Computed values

K2CaHfSe4 (P2/m)
functional: r2SCAN+rVV10
electron density of states mass: 1.2 m_e
effective density of conduction states at 300 K: 3.4e+19 per cm³
distance to the next conduction band: 1.31 eV
hole mass: 0.55 m_e
hole density of states mass: 0.78 m_e
effective density of valence states at 300 K: 1.7e+19 per cm³

NbSnSb (Fddd)
functional: r2SCAN
absorption of a small sphere in water (400 to 700 nm): 8.4 μm²/μm³
absorption of a small sphere in water (700 to 1350 nm): 3.3 μm²/μm³

HfSn(PO$_{4}$)$_{2}$ (#12)
functional: r2SCAN shifted to the HSE06 gap
refractive index at 589 nm (along b): 1.82
refractive index at 589 nm (at 12° from a): 1.86
refractive index at 589 nm (at 12° from c): 1.90

Sr$_{2}$Pd$_{4}$In$_{3}$Ge (#115)
functional: r2SCAN
nearest neighbours (Pd–Ge): 2.63 Å
nearest neighbours (Pd–In): 2.63 Å
nearest neighbours (Sr–Pd): 3.45 Å

HfZrAl$_{2}$ (#38)
functional: r2SCAN
elastic constant (C11): 216 GPa
elastic constant (C12): 99.4 GPa
elastic constant (C13): 53.8 GPa
elastic constant (C22): 174 GPa
elastic constant (C23): 68.4 GPa
elastic constant (C33): 246 GPa

CuMnPu$_{2}$O$_{8}$ (#65)
functional: r2SCAN+U
other spins edge below the valence band top: 0.46 eV
other spins edge above the conduction band bottom: 1.76 eV

Sr$_{2}$RhPt (#38)
functional: r2SCAN
elastic constant (C44): 25.6 GPa
elastic constant (C55): 19.3 GPa
elastic constant (C66): 13.9 GPa

SrSn$_{2}$O$_{3}$ (#54)
functional: r2SCAN+rVV10
energy above hull: 139 meV/atom
cohesive energy: 4.90 eV/atom
density: 4.60 g/cm³
formation energy with spin-orbit coupling: -1.993 eV/atom

Sc$_{2}$ZrZn$_{5}$ (#139)
functional: r2SCAN
elastic constant (C11): 157 GPa
elastic constant (C12): 38.4 GPa
elastic constant (C13): 82.9 GPa
elastic constant (C33): 114 GPa
elastic constant (C44): 60.6 GPa
elastic constant (C66): 27.1 GPa

FeV$_{2}$S$_{4}$ (#1)
functional: r2SCAN
energy above hull: 22 meV/atom
cohesive energy: 4.72 eV/atom
density: 4.09 g/cm³

Na2Li2PtO4 (C2/m)
functional: r2SCAN
formation energy: -1.49 eV per atom

Mo$_{15}$Se$_{19}$ (#167)
functional: r2SCAN
mean Bader basin volume (Mo): 14.1 Å³
mean Bader basin volume (Se): 29.3 Å³

Hf$_{2}$Ni$_{4}$GaAl (#164)
functional: r2SCAN
calculated band gap with spin-orbit coupling: 0.00 eV

Sr$_{6}$IrAu (#12)
functional: r2SCAN+rVV10
mean Bader charge (Sr): 0.86 e
mean Bader charge (Ir): -3.02 e
mean Bader charge (Au): -2.15 e

La$_{4}$AsP$_{2}$Te (#10)
functional: r2SCAN+rVV10
shear modulus: 42.6 GPa
Young's modulus: 107 GPa
Poisson ratio: 0.25
density: 5.77 g/cm³
hydrostatic bulk modulus: 72.8 GPa
universal anisotropy index: 1.1

MgIr$_{4}$B$_{4}$ (#137)
functional: r2SCAN
plasma frequency: 3.91 eV
rms Fermi velocity: 4.84 ×10⁵ m/s
resistivity times mean free path: 16.6 ×10⁻¹⁶ Ω m²
lowest plasma frequency: 3.27 eV
highest plasma frequency: 4.20 eV
resistivity times mean free path along best axis: 14.9 ×10⁻¹⁶ Ω m²

Ag$_{2}$Au$_{4}$Zn$_{3}$ (#12)
functional: r2SCAN
field gradient Vzz (Ag): 5.91 ×10²¹ V/m²
field gradient's asymmetry (Ag): 0.56

Zr2PdCu (P4/mmm)
functional: r2SCAN
states at the Fermi level per eV per atom of its element (Zr 4d): 1.35
states at the Fermi level per eV per atom of its element (Pd 4d): 0.29
states at the Fermi level per eV per atom of its element (Cu 3d): 0.19

In$_{2}$PaVO$_{8}$ (#65)
functional: r2SCAN
nearest neighbours (V–O): 1.87 Å
nearest neighbours (Pa–O): 2.09 Å
nearest neighbours (In–O): 2.15 Å

cubic Laves phase UIr$_{2}$
functional: r2SCAN
electrons per atom (filled shells, U 6d): 2.8
band centre from the Fermi level (filled shells, U 6d): -3.41 eV
electrons per atom (filled shells, U 5f): 2.9
band centre from the Fermi level (filled shells, U 5f): -1.01 eV
electrons per atom (filled shells, Ir 5d): 7.8
band centre from the Fermi level (filled shells, Ir 5d): -3.37 eV

MnGa$_{2}$SeS$_{3}$ (#1)
functional: r2SCAN
electron effective mass: 2.40 electron masses

sodium ruthenium chloride Na2RuCl6 (No. 14)
functional: r2SCAN
hole mass (at 17° from a): 3.7 m_e
hole mass (at 17° from the normal to the ab plane): 19 m_e

GdYCu$_{2}$O$_{2}$S$_{2}$ (#99)
functional: r2SCAN shifted to the HSE06 gap
calculated onset above band gap: 0.05 eV
onset of direct absorption at 10 per μm: 3.42 eV
direct absorption at 589 nm: 0.00 per μm
efficiency of an ideal solar cell 0.5 μm thick by direct absorption: 6.9 %

La$_{2}$SiO$_{4}$(CO$_{3}$) (#2)
functional: r2SCAN
electrons per atom (filled shells, La 5d): 1.1
band centre from the valence band top (filled shells, La 5d): -3.11 eV
electrons per atom (filled shells, La 4f): 0.2
band centre from the valence band top (filled shells, La 4f): -2.02 eV
electrons per atom (filled shells, Si 3p): 0.9
band centre from the valence band top (filled shells, Si 3p): -3.80 eV

BiSb$_{3}$Te$_{6}$ (#8)
functional: r2SCAN+rVV10
mean Bader charge (Bi): 0.76 e
mean Bader charge (Sb): 0.60 e
mean Bader charge (Te): -0.43 e

ordered Rb0.5K0.5InTe2 (I422, #97)
functional: r2SCAN+rVV10
field gradient Vzz (Rb): 3.61 ×10²¹ V/m²
field gradient's asymmetry (Rb): 0.00
quadrupole coupling size (Rb): 11.6 MHz
highest NQR line (Rb): 5.82 MHz
field gradient Vzz (K): 1.42 ×10²¹ V/m²
field gradient's asymmetry (K): 0.00

Zr$_{2}$TiN (#71)
functional: r2SCAN
shear modulus: 77.8 GPa
Young's modulus: 199 GPa
Poisson ratio: 0.28
density: 5.99 g/cm³
hydrostatic bulk modulus: 146 GPa
universal anisotropy index: 0.44

SrIrZn (#74)
functional: r2SCAN
unscreened plasma energy of free electrons: 3.36 eV
least unscreened plasma energy over polarisations: 3.23 eV
lowest plasmon: 11.98 eV
plasmonic quality −ε1/ε2 at 633 nm: 0.29
sunlight absorbed by an opaque piece: 42 %
daylight through a 10 nm film: 30 %

Ba$_{3}$SrPd (#221)
functional: r2SCAN
volume: 52.5 Å³ per atom

KAg$_{2}$F$_{3}$ (#36)
functional: r2SCAN shifted to the HSE06 gap
calculated onset above band gap: 1.06 eV
onset of direct absorption at 10 per μm: 4.59 eV
direct absorption at 589 nm: 0.00 per μm
efficiency of an ideal solar cell 0.5 μm thick by direct absorption: 1.7 %

Sc2Rh5B2As (P4/mbm)
functional: r2SCAN
mean interband ε2 from 800 to 2500 nm: 27

Ba2Au4SnSb3 (P-4m2)
functional: r2SCAN+rVV10
plasma frequency: 3.38 eV
rms Fermi velocity: 6.05 ×10⁵ m/s
resistivity times mean free path: 28.5 ×10⁻¹⁶ Ω m²
lowest plasma frequency: 2.49 eV
highest plasma frequency: 3.74 eV
resistivity times mean free path along best axis: 23.3 ×10⁻¹⁶ Ω m²